First-principles data

Within r2SCAN+rVV10, the nitrogen interstitial (N_{i}) in 2H-MoSe2 is found to have a Bader charge of the N atom (defect charge +1) of -1.26 e, a Bader charge of the N atom (defect charge 0) of -1.27 e and a Bader charge of the N atom (defect charge -1) of -1.27 e.
Within r2SCAN+rVV10, nitrogen at the tellurium position (NTe) in rhombohedral Sb2Te3 (at the 6c position, 3 × Sb at ⟨d⟩ = 3.00 Å) is found to have a Bader charge of the N atom (defect charge -1) of -1.45 e.